Relaxed structures from a DFT study of these cases:
- a 2-atom Ni cluster on β-Si3N4(10-10) with 4.5 NH2 and 4.5 NH per nm²
- a single Ni adatom on β-Si3N4(10-10) with 4.5 NH2 and 4.5 NH per nm²
- a 3-atom Ni cluster on β-Si3N4(10-10) with 4.5 NH2 and 4.5 NH per nm²
- a 4-atom Ni cluster on β-Si3N4(10-10) with 4.5 NH2 and 4.5 NH per nm²
- a 5-atom Ni cluster on β-Si3N4(10-10) with 4.5 NH2 and 4.5 NH per nm²
- a 6-atom Ni cluster on β-Si3N4(10-10) with 4.5 NH2 and 4.5 NH per nm²

They can include metastable forms and reference structures, such as a clean host or a free molecule. Learned potentials proposed many of the starting structures, and made any amorphous part.

A slab (H30N54Ni6Si36, net moment 4 μB), relaxed in r2SCAN+rVV10 with the first 48 atoms held:
126
Lattice="11.5584 0 0 -1.5723 11.451 0 0 0 27.6" pbc="T T F"
H 10.956 0.417 2
H 8.768 2.326 2
H 6.58 4.234 2
H 4.391 6.142 2
H 2.203 8.051 2
H 0.014 9.96 2
H 4.838 0.961 3.159
H 2.649 2.87 3.159
H 0.461 4.778 3.159
H 9.831 6.686 3.159
H 7.642 8.595 3.159
H 5.454 10.504 3.159
Si 10.872 0.317 3.477
Si 8.683 2.225 3.477
Si 6.495 4.134 3.477
Si 4.306 6.042 3.477
Si 2.118 7.951 3.477
Si -0.071 9.859 3.477
N 5.232 0.477 3.956
N 9.247 0.663 3.975
N 3.044 2.386 3.956
N 7.058 2.571 3.975
N 0.855 4.294 3.956
N 4.87 4.48 3.975
N 10.225 6.203 3.956
N 2.681 6.388 3.975
N 8.037 8.111 3.956
N 0.493 8.297 3.975
N 5.848 10.02 3.956
N 9.863 10.205 3.975
N 0.355 1.511 4.179
N 9.725 3.42 4.179
N 7.536 5.328 4.179
N 5.348 7.237 4.179
N 3.159 9.145 4.179
N 0.971 11.054 4.179
Si 1.998 1.186 4.629
Si -0.19 3.095 4.629
Si 9.18 5.004 4.629
Si 6.991 6.912 4.629
Si 4.803 8.82 4.629
Si 2.614 10.729 4.629
Si 6.138 1.516 4.997
Si 3.95 3.425 4.997
Si 1.761 5.333 4.997
Si -0.427 7.242 4.997
Si 8.943 9.15 4.997
Si 6.754 11.059 4.997
N 7.257 0.596 5.924
N 5.06 2.497 5.946
N 10.053 8.226 5.945
N 7.871 10.142 5.923
N 2.881 4.42 5.96
N 0.695 6.327 5.959
N 2.088 1.275 6.36
N -0.098 3.172 6.364
N 9.288 5.084 6.361
N 7.108 6.999 6.358
N 4.934 8.943 6.363
N 2.71 10.83 6.357
Si 3.214 0.362 7.314
Si 1.034 2.268 7.323
Si 10.409 4.174 7.323
Si 8.225 6.075 7.314
Si 6.033 7.987 7.297
Si 3.834 9.903 7.296
Si 7.402 0.756 7.633
Si 8.02 10.298 7.631
Si 5.194 2.639 7.67
Si 3.013 4.561 7.697
Si 0.827 6.467 7.695
Si 10.186 8.367 7.667
N 9.051 0.436 8.039
N 6.842 2.308 8.108
N 9.635 9.954 8.104
N 4.654 4.204 8.168
N 2.465 6.138 8.216
N 0.252 8.044 8.163
N 4.176 1.402 8.289
N 1.968 3.336 8.285
N -0.235 5.258 8.287
N 5.137 6.952 8.341
N 9.111 7.181 8.293
N 2.924 8.883 8.343
N 6.969 9.073 8.287
N 4.779 10.981 8.286
N 0.148 1.25 8.432
N 9.514 3.163 8.432
N 7.336 5.057 8.397
N 0.749 10.802 8.401
Si 10.059 1.577 8.852
Si 7.856 3.482 8.873
Si 5.694 5.404 8.872
Si 3.542 7.359 8.882
H 7.517 8.506 8.935
Si 1.311 9.222 8.872
Si -0.885 11.103 8.873
H 4.155 11.421 8.962
H 9.27 6.888 9.248
H 3.934 1.448 9.271
H 1.881 3.235 9.286
H -0.197 5.053 9.275
Ni 5.857 9.999 9.775
N 7.58 3.256 10.542
N -1.068 10.792 10.541
N 9.865 1.347 10.613
N 5.466 5.364 10.573
N 3.557 7.368 10.645
N 1.305 8.979 10.571
H 7.311 2.342 10.912
H 9.621 10.406 10.914
H 10.763 1.115 11.032
H 9.514 2.204 11.036
H 5.718 4.485 11.005
H 3.89 6.462 10.983
H 2.613 7.566 10.987
H 0.399 9.094 11.004
H 5.916 6.134 11.074
H 2.002 9.527 11.078
Ni 7.038 11.362 11.247
H 7.897 3.893 11.256
H -0.467 11.174 11.255
Ni 4.765 8.762 11.371
Ni 7.134 9.002 11.425
Ni 4.687 11.141 11.416
Ni 5.931 10.102 12.921

A slab (H30N54Ni6Si36, net moment 4 μB), relaxed in r2SCAN+rVV10 with the first 48 atoms held:
126
Lattice="11.5584 0 0 -1.5723 11.451 0 0 0 27.6" pbc="T T F"
H 10.956 0.417 2
H 8.768 2.326 2
H 6.58 4.234 2
H 4.391 6.142 2
H 2.203 8.051 2
H 0.014 9.96 2
H 4.838 0.961 3.159
H 2.649 2.87 3.159
H 0.461 4.778 3.159
H 9.831 6.686 3.159
H 7.642 8.595 3.159
H 5.454 10.504 3.159
Si 10.872 0.317 3.477
Si 8.683 2.225 3.477
Si 6.495 4.134 3.477
Si 4.306 6.042 3.477
Si 2.118 7.951 3.477
Si -0.071 9.859 3.477
N 5.232 0.477 3.956
N 9.247 0.663 3.975
N 3.044 2.386 3.956
N 7.058 2.571 3.975
N 0.855 4.294 3.956
N 4.87 4.48 3.975
N 10.225 6.203 3.956
N 2.681 6.388 3.975
N 8.037 8.111 3.956
N 0.493 8.297 3.975
N 5.848 10.02 3.956
N 9.863 10.205 3.975
N 0.355 1.511 4.179
N 9.725 3.42 4.179
N 7.536 5.328 4.179
N 5.348 7.237 4.179
N 3.159 9.145 4.179
N 0.971 11.054 4.179
Si 1.998 1.186 4.629
Si -0.19 3.095 4.629
Si 9.18 5.004 4.629
Si 6.991 6.912 4.629
Si 4.803 8.82 4.629
Si 2.614 10.729 4.629
Si 6.138 1.516 4.997
Si 3.95 3.425 4.997
Si 1.761 5.333 4.997
Si -0.427 7.242 4.997
Si 8.943 9.15 4.997
Si 6.754 11.059 4.997
N 7.259 0.605 5.942
N 5.061 2.507 5.949
N 10.057 8.219 5.94
N 7.873 10.14 5.944
N 2.88 4.43 5.958
N 0.698 6.324 5.953
N 7.103 7.002 6.349
N 4.906 8.907 6.344
N 2.709 10.822 6.345
N 2.106 1.276 6.365
N -0.079 3.183 6.367
N 9.296 5.104 6.366
Si 3.238 0.363 7.314
Si 1.056 2.282 7.321
Si 10.426 4.193 7.318
Si 8.233 6.108 7.314
Si 6.056 8.018 7.293
Si 3.852 9.919 7.281
Si 7.382 0.724 7.673
Si 5.179 2.628 7.674
Si 3.005 4.565 7.69
Si 0.835 6.466 7.68
Si 10.181 8.36 7.661
Si 7.998 10.273 7.677
N 9.041 0.428 8.116
N 6.827 2.316 8.145
N 0.263 8.035 8.128
N 9.659 9.951 8.104
N 4.637 4.207 8.162
N 2.475 6.151 8.223
N 4.757 10.979 8.242
N 4.14 1.428 8.312
N 1.971 3.347 8.307
N -0.197 5.249 8.279
N 5.152 6.965 8.339
N 9.144 7.164 8.299
N 2.931 8.896 8.335
N 6.966 9.067 8.269
N 0.168 1.26 8.428
N 9.528 3.17 8.42
N 7.323 5.073 8.387
N 0.769 10.789 8.397
Si 7.885 3.501 8.824
Si 5.682 5.404 8.824
Si 3.558 7.379 8.837
Si 1.309 9.207 8.824
Si -0.874 11.118 8.828
Si 10.08 1.578 8.854
H 4.423 1.048 9.215
H 2.297 2.918 9.162
H 8.782 7.341 9.229
H -0.172 5.051 9.268
H 6.779 9.075 9.281
H 4.68 10.874 9.265
N 5.537 5.213 10.54
N 1.115 8.974 10.524
N 10.015 1.364 10.599
N 7.678 3.273 10.575
N 3.681 7.531 10.606
N -1.078 10.918 10.574
Ni 6.783 1.479 10.765
H 6.969 3.947 10.893
H 0.598 8.199 10.907
H -0.525 10.108 10.861
H 9.078 1.474 11.004
H 4.848 4.606 10.956
H 4.05 6.692 11.039
H 2.783 7.751 11.026
Ni 4.883 9.046 11.039
Ni 6.231 10.904 11.01
H 0.883 0.254 11.09
H 10.683 1.916 11.132
H 8.516 3.44 11.122
Ni 8.523 10.745 11.066
H 5.897 5.912 11.179
H 1.702 9.458 11.195
Ni 7.161 9.034 11.741
Ni 4.146 11.174 11.695

A slab (H30N54Ni6Si36, net moment 4 μB), relaxed in r2SCAN+rVV10 with the first 48 atoms held:
126
Lattice="11.5584 0 0 -1.5723 11.451 0 0 0 27.6" pbc="T T F"
H 10.956 0.417 2
H 8.768 2.326 2
H 6.58 4.234 2
H 4.391 6.142 2
H 2.203 8.051 2
H 0.014 9.96 2
H 4.838 0.961 3.159
H 2.649 2.87 3.159
H 0.461 4.778 3.159
H 9.831 6.686 3.159
H 7.642 8.595 3.159
H 5.454 10.504 3.159
Si 10.872 0.317 3.477
Si 8.683 2.225 3.477
Si 6.495 4.134 3.477
Si 4.306 6.042 3.477
Si 2.118 7.951 3.477
Si -0.071 9.859 3.477
N 5.232 0.477 3.956
N 9.247 0.663 3.975
N 3.044 2.386 3.956
N 7.058 2.571 3.975
N 0.855 4.294 3.956
N 4.87 4.48 3.975
N 10.225 6.203 3.956
N 2.681 6.388 3.975
N 8.037 8.111 3.956
N 0.493 8.297 3.975
N 5.848 10.02 3.956
N 9.863 10.205 3.975
N 0.355 1.511 4.179
N 9.725 3.42 4.179
N 7.536 5.328 4.179
N 5.348 7.237 4.179
N 3.159 9.145 4.179
N 0.971 11.054 4.179
Si 1.998 1.186 4.629
Si -0.19 3.095 4.629
Si 9.18 5.004 4.629
Si 6.991 6.912 4.629
Si 4.803 8.82 4.629
Si 2.614 10.729 4.629
Si 6.138 1.516 4.997
Si 3.95 3.425 4.997
Si 1.761 5.333 4.997
Si -0.427 7.242 4.997
Si 8.943 9.15 4.997
Si 6.754 11.059 4.997
N 5.069 2.503 5.938
N 2.877 4.418 5.936
N 10.061 8.228 5.946
N 7.866 10.14 5.946
N 7.266 0.598 5.958
N 0.688 6.332 5.958
N 2.111 1.286 6.339
N -0.086 3.189 6.354
N 9.286 5.099 6.363
N 7.101 7.01 6.37
N 4.91 8.914 6.362
N 2.72 10.818 6.353
Si 3.238 0.385 7.292
Si 1.064 2.285 7.291
Si 10.428 4.2 7.31
Si 8.232 6.099 7.324
Si 6.039 8.009 7.324
Si 3.861 9.926 7.312
Si 7.388 0.737 7.692
Si 5.192 2.634 7.662
Si 3.003 4.548 7.658
Si 0.82 6.464 7.69
Si 10.197 8.367 7.67
Si 7.997 10.286 7.669
N 6.835 2.319 8.144
N 4.659 4.233 8.092
N 2.464 6.13 8.14
N 9.635 9.944 8.088
N 9.039 0.416 8.205
N 0.279 8.052 8.203
N 0.165 1.24 8.347
N 4.158 1.432 8.262
N 1.967 3.349 8.258
N -0.222 5.257 8.309
N 9.164 7.157 8.291
N 6.955 9.083 8.285
N 0.741 10.806 8.338
N 4.774 10.98 8.306
N 9.52 3.176 8.386
N 7.335 5.077 8.43
N 5.143 6.989 8.432
N 2.963 8.894 8.389
Si 10.116 1.623 8.838
Si 5.682 5.396 8.832
Si 1.34 9.274 8.839
Si -0.889 11.111 8.808
Si 7.883 3.483 8.852
Si 3.486 7.315 8.852
H 0.03 4.875 9.217
H 9.363 6.828 9.224
H 4.394 11.145 9.235
H 4.034 1.37 9.282
H 2.004 3.161 9.27
H 6.676 9.158 9.252
N -1.147 10.775 10.476
N 10.268 1.707 10.607
N 7.771 3.211 10.553
N 5.435 5.121 10.59
N 3.223 7.149 10.552
N 1.391 9.417 10.607
H 9.689 10.137 10.77
Ni 0.481 2.615 10.907
H 6.906 2.812 10.924
H 2.938 6.241 10.918
H 10.412 0.798 11.035
H 9.428 2.129 11.004
Ni 4.151 3.635 10.994
H 5.071 5.957 11.038
H 1.879 8.617 11.01
H 0.451 9.479 10.994
Ni 2.096 11.255 11.046
H 6.306 4.877 11.052
H 8.208 3.838 11.215
H 3.768 7.67 11.225
H -0.733 11.336 11.216
Ni 2.613 1.82 11.329
Ni 4.783 1.581 11.795
Ni 2.038 3.859 11.953

A slab (H30N54Ni6Si36, net moment 6 μB), relaxed in r2SCAN+rVV10 with the first 48 atoms held:
126
Lattice="11.5584 0 0 -1.5723 11.451 0 0 0 27.6" pbc="T T F"
H 10.956 0.417 2
H 8.768 2.326 2
H 6.58 4.234 2
H 4.391 6.142 2
H 2.203 8.051 2
H 0.014 9.96 2
H 4.838 0.961 3.159
H 2.649 2.87 3.159
H 0.461 4.778 3.159
H 9.831 6.686 3.159
H 7.642 8.595 3.159
H 5.454 10.504 3.159
Si 10.872 0.317 3.477
Si 8.683 2.225 3.477
Si 6.495 4.134 3.477
Si 4.306 6.042 3.477
Si 2.118 7.951 3.477
Si -0.071 9.859 3.477
N 5.232 0.477 3.956
N 9.247 0.663 3.975
N 3.044 2.386 3.956
N 7.058 2.571 3.975
N 0.855 4.294 3.956
N 4.87 4.48 3.975
N 10.225 6.203 3.956
N 2.681 6.388 3.975
N 8.037 8.111 3.956
N 0.493 8.297 3.975
N 5.848 10.02 3.956
N 9.863 10.205 3.975
N 0.355 1.511 4.179
N 9.725 3.42 4.179
N 7.536 5.328 4.179
N 5.348 7.237 4.179
N 3.159 9.145 4.179
N 0.971 11.054 4.179
Si 1.998 1.186 4.629
Si -0.19 3.095 4.629
Si 9.18 5.004 4.629
Si 6.991 6.912 4.629
Si 4.803 8.82 4.629
Si 2.614 10.729 4.629
Si 6.138 1.516 4.997
Si 3.95 3.425 4.997
Si 1.761 5.333 4.997
Si -0.427 7.242 4.997
Si 8.943 9.15 4.997
Si 6.754 11.059 4.997
N 7.249 0.589 5.948
N 0.682 6.317 5.945
N 10.059 8.236 5.935
N 7.875 10.138 5.936
N 5.068 2.507 5.956
N 2.879 4.417 5.955
N 2.1 1.272 6.358
N -0.08 3.186 6.355
N 9.296 5.096 6.358
N 7.126 7.038 6.367
N 4.904 8.918 6.356
N 2.716 10.819 6.354
Si 3.23 0.36 7.309
Si 1.04 2.272 7.31
Si 10.412 4.169 7.312
Si 8.221 6.08 7.306
Si 6.023 7.995 7.306
Si 3.833 9.902 7.312
Si 10.206 8.377 7.648
Si 7.378 0.727 7.673
Si 5.198 2.644 7.688
Si 3.008 4.554 7.687
Si 0.815 6.454 7.67
Si 8.005 10.293 7.651
N 9.023 0.396 8.12
N 0.263 8.037 8.114
N 9.648 9.956 8.107
N 6.837 2.294 8.168
N 4.646 4.221 8.179
N 2.44 6.131 8.163
N 4.152 1.425 8.283
N 1.95 3.347 8.285
N 7.318 5.042 8.344
N -0.258 5.267 8.291
N 5.112 6.967 8.346
N 9.15 7.16 8.313
N 6.967 9.06 8.309
N 4.786 10.945 8.286
N 0.133 1.251 8.386
N 9.52 3.148 8.389
N 2.939 8.889 8.395
N 0.765 10.78 8.388
Si -0.865 11.139 8.83
Si 10.045 1.575 8.864
Si 7.879 3.493 8.872
Si 5.71 5.427 8.858
Si 3.498 7.31 8.873
Si 1.305 9.194 8.864
H 9.658 6.617 9.012
H 6.398 9.439 9.067
H 4.11 1.286 9.282
H 1.999 3.133 9.271
H -0.117 4.988 9.253
H 4.601 10.939 9.281
Ni 8.106 8.146 9.835
N 9.787 1.374 10.541
N 1.14 8.901 10.539
N 7.663 3.455 10.574
N 5.662 5.362 10.611
N 3.489 7.074 10.572
N -0.951 11.038 10.595
H 9.634 0.443 10.935
H 6.008 4.458 10.941
H 4.717 5.566 10.945
H 0.237 8.628 10.932
H 0.276 0.449 11.007
H 7.953 2.589 11.01
H 2.59 7.232 11.008
H -0.051 10.804 11.006
H 8.082 4.244 11.069
H 4.211 7.594 11.073
H 10.134 2.023 11.231
Ni 6.885 6.785 11.199
H 1.743 9.318 11.232
Ni 9.379 9.649 11.218
Ni 8.984 7.4 11.899
Ni 7.186 8.965 11.857
Ni 8.905 9.163 13.327

A slab (H30N54Ni6Si36, net moment 4 μB), relaxed in PBEsol with the first 48 atoms held:
126
Lattice="11.5584 0 0 -1.5723 11.451 0 0 0 27.6" pbc="T T F"
H 10.956 0.417 2
H 8.768 2.326 2
H 6.58 4.234 2
H 4.391 6.142 2
H 2.203 8.051 2
H 0.014 9.96 2
H 4.838 0.961 3.159
H 2.649 2.87 3.159
H 0.461 4.778 3.159
H 9.831 6.686 3.159
H 7.642 8.595 3.159
H 5.454 10.504 3.159
Si 10.872 0.317 3.477
Si 8.683 2.225 3.477
Si 6.495 4.134 3.477
Si 4.306 6.042 3.477
Si 2.118 7.951 3.477
Si -0.071 9.859 3.477
N 5.232 0.477 3.956
N 9.247 0.663 3.975
N 3.044 2.386 3.956
N 7.058 2.571 3.975
N 0.855 4.294 3.956
N 4.87 4.48 3.975
N 10.225 6.203 3.956
N 2.681 6.388 3.975
N 8.037 8.111 3.956
N 0.493 8.297 3.975
N 5.848 10.02 3.956
N 9.863 10.205 3.975
N 0.355 1.511 4.179
N 9.725 3.42 4.179
N 7.536 5.328 4.179
N 5.348 7.237 4.179
N 3.159 9.145 4.179
N 0.971 11.054 4.179
Si 1.998 1.186 4.629
Si -0.19 3.095 4.629
Si 9.18 5.004 4.629
Si 6.991 6.912 4.629
Si 4.803 8.82 4.629
Si 2.614 10.729 4.629
Si 6.138 1.516 4.997
Si 3.95 3.425 4.997
Si 1.761 5.333 4.997
Si -0.427 7.242 4.997
Si 8.943 9.15 4.997
Si 6.754 11.059 4.997
N 7.259 0.602 5.946
N 10.063 8.223 5.946
N 5.06 2.509 5.95
N 2.889 4.44 5.964
N 0.707 6.336 5.96
N 7.878 10.143 5.952
N 4.933 8.918 6.35
N 2.129 1.282 6.372
N -0.062 3.182 6.373
N 9.324 5.108 6.375
N 7.128 7.003 6.352
N 2.736 10.834 6.352
Si 3.272 0.38 7.328
Si 1.085 2.295 7.333
Si 10.456 4.204 7.336
Si 8.265 6.119 7.326
Si 6.093 8.034 7.3
Si 3.893 9.944 7.294
Si 7.407 0.745 7.677
Si 5.209 2.645 7.673
Si 3.028 4.58 7.7
Si 0.862 6.477 7.693
Si 10.208 8.376 7.668
Si 8.024 10.289 7.689
N 9.071 0.452 8.113
N 6.868 2.353 8.093
N 0.293 8.052 8.146
N 9.692 9.97 8.105
N 4.666 4.224 8.175
N 2.505 6.168 8.245
N 4.166 1.452 8.344
N 2.002 3.354 8.346
N -0.145 5.24 8.312
N 5.192 6.974 8.35
N 9.182 7.172 8.31
N 2.971 8.914 8.349
N 6.995 9.08 8.29
N 4.782 11.007 8.28
N 7.368 5.089 8.424
N 0.808 10.805 8.425
N 0.206 1.273 8.456
N 9.568 3.182 8.458
Si 7.914 3.498 8.841
Si 5.721 5.415 8.843
Si 1.348 9.22 8.844
Si 10.114 1.583 8.88
Si 3.602 7.398 8.851
Si -0.843 11.127 8.856
H 2.487 2.808 9.067
H 4.52 1.026 9.214
H 0.142 4.831 9.2
H 8.875 7.289 9.28
H 6.866 9.046 9.329
H 4.781 10.85 9.315
N 10.054 1.35 10.632
N 7.67 3.245 10.599
N 5.598 5.216 10.574
N 3.772 7.573 10.624
N 1.184 8.999 10.56
N -1.034 10.897 10.609
Ni 6.907 1.477 10.948
H 6.918 3.932 10.863
H -0.452 10.081 10.872
H 9.098 1.478 11.038
H 4.869 4.649 11.001
H 0.72 8.188 10.963
Ni 5.022 9.041 11.02
Ni 8.566 10.784 10.986
H 0.936 0.237 11.131
H 4.147 6.719 11.055
H 2.875 7.82 11.061
Ni 6.31 10.922 11.102
H 10.741 1.892 11.169
H 8.498 3.499 11.151
H 5.987 5.93 11.199
H 1.806 9.502 11.205
Ni 7.269 8.999 11.597
Ni 4.196 11.113 11.71

A slab (H30N54Ni6Si36, net moment 4 μB), relaxed in rev-vdW-DF2 with the first 48 atoms held:
126
Lattice="11.5584 0 0 -1.5723 11.451 0 0 0 27.6" pbc="T T F"
H 10.956 0.417 2
H 8.768 2.326 2
H 6.58 4.234 2
H 4.391 6.142 2
H 2.203 8.051 2
H 0.014 9.96 2
H 4.838 0.961 3.159
H 2.649 2.87 3.159
H 0.461 4.778 3.159
H 9.831 6.686 3.159
H 7.642 8.595 3.159
H 5.454 10.504 3.159
Si 10.872 0.317 3.477
Si 8.683 2.225 3.477
Si 6.495 4.134 3.477
Si 4.306 6.042 3.477
Si 2.118 7.951 3.477
Si -0.071 9.859 3.477
N 5.232 0.477 3.956
N 9.247 0.663 3.975
N 3.044 2.386 3.956
N 7.058 2.571 3.975
N 0.855 4.294 3.956
N 4.87 4.48 3.975
N 10.225 6.203 3.956
N 2.681 6.388 3.975
N 8.037 8.111 3.956
N 0.493 8.297 3.975
N 5.848 10.02 3.956
N 9.863 10.205 3.975
N 0.355 1.511 4.179
N 9.725 3.42 4.179
N 7.536 5.328 4.179
N 5.348 7.237 4.179
N 3.159 9.145 4.179
N 0.971 11.054 4.179
Si 1.998 1.186 4.629
Si -0.19 3.095 4.629
Si 9.18 5.004 4.629
Si 6.991 6.912 4.629
Si 4.803 8.82 4.629
Si 2.614 10.729 4.629
Si 6.138 1.516 4.997
Si 3.95 3.425 4.997
Si 1.761 5.333 4.997
Si -0.427 7.242 4.997
Si 8.943 9.15 4.997
Si 6.754 11.059 4.997
N 7.255 0.599 5.949
N 5.056 2.505 5.954
N 2.881 4.431 5.968
N 0.699 6.325 5.963
N 10.058 8.22 5.95
N 7.875 10.143 5.956
N 2.108 1.277 6.376
N -0.079 3.184 6.378
N 9.296 5.103 6.377
N 7.106 7.001 6.36
N 4.911 8.914 6.357
N 2.718 10.828 6.359
Si 3.254 0.379 7.337
Si 1.068 2.294 7.342
Si 10.434 4.204 7.341
Si 8.244 6.117 7.338
Si 6.07 8.032 7.313
Si 3.873 9.942 7.31
Si 7.399 0.75 7.683
Si 5.201 2.648 7.681
Si 3.021 4.582 7.705
Si 0.849 6.482 7.696
Si 10.195 8.379 7.677
Si 8.013 10.296 7.695
N 9.059 0.456 8.136
N 6.861 2.357 8.103
N 0.284 8.059 8.144
N 9.68 9.976 8.12
N 4.66 4.231 8.175
N 2.494 6.172 8.239
N 4.16 1.45 8.339
N 1.984 3.363 8.333
N -0.185 5.264 8.306
N 9.158 7.181 8.325
N 6.976 9.088 8.296
N 4.775 11.007 8.288
N 5.175 6.989 8.39
N 2.958 8.926 8.393
N 0.19 1.285 8.481
N 9.55 3.197 8.482
N 7.349 5.101 8.455
N 0.794 10.816 8.454
Si 10.097 1.597 8.903
Si 7.892 3.507 8.866
Si 5.699 5.421 8.872
Si 3.574 7.396 8.88
Si 1.326 9.225 8.87
Si -0.858 11.137 8.879
H 2.291 2.942 9.209
H 4.438 1.074 9.254
H -0.172 5.071 9.305
H 8.814 7.332 9.277
H 6.83 9.059 9.325
H 4.761 10.857 9.315
N 7.643 3.241 10.629
N 5.523 5.205 10.594
N 1.11 8.957 10.574
N -1.075 10.915 10.633
N 10.02 1.368 10.655
N 3.68 7.524 10.664
H 6.902 3.918 10.908
H 0.557 8.187 10.94
H -0.525 10.091 10.915
H 4.826 4.585 11
Ni 6.82 1.471 11.062
H 9.072 1.491 11.062
H 4.022 6.659 11.09
H 2.769 7.76 11.072
Ni 4.948 8.997 11.128
Ni 8.511 10.765 11.088
H 0.892 0.25 11.166
H 10.699 1.914 11.198
H 8.47 3.486 11.185
Ni 6.231 10.895 11.24
H 5.899 5.89 11.253
H 1.648 9.466 11.28
Ni 7.232 8.948 11.7
Ni 4.085 11.105 11.837

A slab (H30N54Ni6Si36, net moment 4 μB), relaxed in PBEsol with the first 48 atoms held:
126
Lattice="11.5584 0 0 -1.5723 11.451 0 0 0 27.6" pbc="T T F"
H 10.956 0.417 2
H 8.768 2.326 2
H 6.58 4.234 2
H 4.391 6.142 2
H 2.203 8.051 2
H 0.014 9.96 2
H 4.838 0.961 3.159
H 2.649 2.87 3.159
H 0.461 4.778 3.159
H 9.831 6.686 3.159
H 7.642 8.595 3.159
H 5.454 10.504 3.159
Si 10.872 0.317 3.477
Si 8.683 2.225 3.477
Si 6.495 4.134 3.477
Si 4.306 6.042 3.477
Si 2.118 7.951 3.477
Si -0.071 9.859 3.477
N 5.232 0.477 3.956
N 9.247 0.663 3.975
N 3.044 2.386 3.956
N 7.058 2.571 3.975
N 0.855 4.294 3.956
N 4.87 4.48 3.975
N 10.225 6.203 3.956
N 2.681 6.388 3.975
N 8.037 8.111 3.956
N 0.493 8.297 3.975
N 5.848 10.02 3.956
N 9.863 10.205 3.975
N 0.355 1.511 4.179
N 9.725 3.42 4.179
N 7.536 5.328 4.179
N 5.348 7.237 4.179
N 3.159 9.145 4.179
N 0.971 11.054 4.179
Si 1.998 1.186 4.629
Si -0.19 3.095 4.629
Si 9.18 5.004 4.629
Si 6.991 6.912 4.629
Si 4.803 8.82 4.629
Si 2.614 10.729 4.629
Si 6.138 1.516 4.997
Si 3.95 3.425 4.997
Si 1.761 5.333 4.997
Si -0.427 7.242 4.997
Si 8.943 9.15 4.997
Si 6.754 11.059 4.997
N 0.687 6.322 5.949
N 10.061 8.235 5.936
N 7.87 10.137 5.939
N 7.252 0.593 5.956
N 5.071 2.511 5.961
N 2.881 4.422 5.959
N 2.105 1.271 6.367
N -0.071 3.191 6.363
N 9.306 5.105 6.368
N 7.131 7.041 6.372
N 4.909 8.917 6.364
N 2.722 10.818 6.361
Si 3.248 0.372 7.323
Si 1.057 2.287 7.325
Si 10.424 4.181 7.325
Si 8.229 6.094 7.323
Si 6.038 8.004 7.323
Si 3.847 9.908 7.325
Si 7.391 0.736 7.684
Si 5.213 2.662 7.697
Si 3.025 4.571 7.694
Si 0.827 6.471 7.673
Si 10.216 8.403 7.653
Si 8.027 10.305 7.657
N 9.692 10.006 8.04
N 9.04 0.41 8.134
N 0.281 8.059 8.114
N 6.851 2.304 8.187
N 4.662 4.242 8.186
N 2.451 6.148 8.172
N 4.161 1.446 8.303
N 1.953 3.373 8.311
N -0.258 5.29 8.325
N 9.187 7.16 8.345
N 7.006 9.058 8.326
N 4.804 10.947 8.306
N 0.159 1.28 8.433
N 9.54 3.161 8.421
N 7.33 5.045 8.361
N 5.12 6.981 8.371
N 2.957 8.908 8.436
N 0.797 10.805 8.438
Si -0.849 11.151 8.843
Si 10.061 1.584 8.895
Si 7.894 3.503 8.9
Si 5.73 5.447 8.899
H 9.812 6.545 8.9
Si 3.51 7.321 8.904
Si 1.317 9.206 8.893
H 0.04 4.889 9.216
H 6.484 9.398 9.156
H 4.196 1.234 9.298
H 2.121 3.056 9.265
H 4.657 10.897 9.314
Ni 8.077 8.034 9.727
N 9.772 1.361 10.577
N 7.674 3.474 10.611
N 3.503 7.069 10.609
N 1.123 8.871 10.57
N -0.982 10.998 10.608
N 5.622 5.309 10.656
H 9.609 0.406 10.939
H 0.196 8.58 10.921
H 0.231 0.409 11.036
H 8.05 2.624 11.044
H 5.991 4.389 10.965
H 4.654 5.51 10.97
H 2.607 7.308 11.045
H -0.084 10.746 11.036
H 8.041 4.312 11.089
H 4.283 7.535 11.102
Ni 6.805 6.715 11.193
Ni 9.333 9.606 11.152
H 10.171 1.973 11.288
H 1.679 9.325 11.293
Ni 7.217 8.91 11.714
Ni 8.885 7.457 11.829
Ni 8.804 9.166 13.327
